Computed values

According to PET-OMat-S (machine-learned potential), S replacing N (6-fold site) in ZnMg5N4 [Pmmn] (1-in-16 replacement) has a substitution energy of -0.28 eV. At the MACE-MPA-0 (machine-learned potential) level, Pt replacing Au in GaAu2Sr [P63/mmc] (1-in-16 replacement) shows a substitution energy of -0.50 eV. At the DFT-HSE06 level, Cl replacing Te (site 2 of 2) in La4AsTe3 [Cmmm] (1-in-12 replacement) (remark: doubtful: it includes the strain energy of another functional's geometry) shows a substitution energy of 0.40 eV. At the DFT-r2SCAN level, S substituting for O in Ba3SiO [Pnma] (1 in 8) (remark: doubtful) shows a substitution energy of 1.62 eV. According to DFT (LDA), Hf replacing Ba in W2Ba3O9 [R-3c] (1-in-6 replacement) (remark: doubtful: it includes the strain energy of another functional's geometry) has a substitution energy of 3.22 eV. According to rev-vdW-DF2, Sb replacing W (site 2 of 2) in W2Nb2S7Te [P3m1] (1-in-6 replacement) (remark: doubtful: it includes the strain energy of another functional's geometry) has a substitution energy of 4.34 eV. According to r²SCAN+rVV10, Ag substituting for Cu in GeCu2O4 [C2/c] (1 in 8) (remark: doubtful: it includes the strain energy of another functional's geometry) has a substitution energy of 1.75 eV. According to r²SCAN+rVV10, Al replacing In in InAg7 [Fm-3m] (1-in-4 replacement) (remark: doubtful: it includes the strain energy of another functional's geometry) has a substitution energy of 0.09 eV. At the DFT-PBEsol level, Mo replacing Nb (next to 1 C and 4 N) in NbAlCN [P3m1] (1-in-12 replacement) shows a substitution energy of 1.20 eV. According to DFT-HSE06, Ge replacing Ga in GaPt2Ti [Pmmn] (1-in-8 replacement) has a substitution energy of 0.74 eV. According to vdW-DF-cx, S substituting for Sb (site 2 of 4) in GaAl7As4Sb4 [R3m] (1 in 12) (remark: doubtful: it includes the strain energy of another functional's geometry) has a substitution energy of -0.35 eV. According to mBEEF, Sb substituting for Ge (site 4 of 4) in Y3Fe2Ge7 [P2/m] (1 in 14) (remark: doubtful: it includes the strain energy of another functional's geometry) has a substitution energy of 0.28 eV.